formula	symmetry	case	functional	remark	result
Pt7Sb	Fm-3m, #225	-	PBEsol + SOC	-	resistivity rise at 300 K 0.34 % per K; resistivity at 77 K 11 μΩ cm; resistivity of 8nm wire along best of three axes at 300 K 65 μΩ cm; current weighted mean free path at 300 K 3.2 nm; Drude lifetime at 300 K 9.1 fs; electronic thermal conductivity by Wiedemann Franz at 300 K 14 W/(m K)
MgZn2-type CaCd2	-	-	r²SCAN	-	resistivity rise at 300 K 0.35 % per K; resistivity at 77 K 3.9 μΩ cm; resistivity of 8nm wire along best of three axes at 300 K 34 μΩ cm; current weighted mean free path at 300 K 10 nm; Drude lifetime at 300 K 14 fs; electronic thermal conductivity by Wiedemann Franz at 300 K 38 W/(m K)
Fe2Al3Si3	P2_1/c, #14	300 K	r²SCAN	-	median free path (heat carriers) 46 nm; median speed (heat carriers) 4.3 km/s; median lifetime (heat carriers) 9.4 ps
LiLa4AuO8	Cmmm, #65	valence-band holes	HSE06 + SOC	The holes are so heavy that they may hop rather than move in bands, which the calculation assumes	Seebeck coefficient at 300 K (doping 1e+18 per cm³) 740 μV/K; Seebeck coefficient at 300 K (doping 1e+19 per cm³) 541 μV/K; Seebeck coefficient at 300 K (doping 1e+20 per cm³) 344 μV/K; Seebeck coefficient at 300 K (doping 1e+21 per cm³) 155 μV/K
Sr2ErRuO6	P21/c	-	r²SCAN	-	nearest neighbours (Ru–O) 1.95 Å; nearest neighbours (Er–O) 2.19 Å; nearest neighbours (Sr–O) 2.54 Å
Li4WO5	P-1, #2	-	r²SCAN	-	rms displacement along one axis at 0 K (Li) 0.089 Å; rms displacement along one axis at 0 K (W) 0.029 Å; rms displacement along one axis at 0 K (O) 0.054 Å
LaMg2ZnP3	P6_3/mmc, #194	300 K	r²SCAN	-	cubic forces at classical thermal displacements percent of harmonic 19; four phonon percent of heat carrying phonons scattering 6; tunnelling percent of conductivity 1
Sm3CuSiS7	P63	at 600 K	r²SCAN	-	median free path (heat carriers) 21 nm; median speed (heat carriers) 2.5 km/s; median lifetime (heat carriers) 7.8 ps
Ti3Al	P6_3/mmc, #194	300 K	r²SCAN	-	median free path (heat carriers) 31 nm; median speed (heat carriers) 3.6 km/s; median lifetime (heat carriers) 9.3 ps
antiperovskite Ca3SnO	Pm-3m	O 1s core level	HSE06	-	binding energy from the valence band top 529.64 eV
cubic Ba2BiSbO6	-	-	r²SCAN	-	nearest neighbours (Sb–O) 1.99 Å; nearest neighbours (Bi–O) 2.30 Å; nearest neighbours (Ba–O) 3.04 Å
BaSr2Sb2	P-3m1, #164	-	r²SCAN+rVV10	-	highest phonon frequency 162 cm-1; highest longitudinal phonon frequency at gamma 162 cm-1; mean phonon frequency 92 cm-1; Debye temperature of the mean phonon frequency 176 K; widest phonon gap 0 cm-1; zero point energy 17.0 meV/atom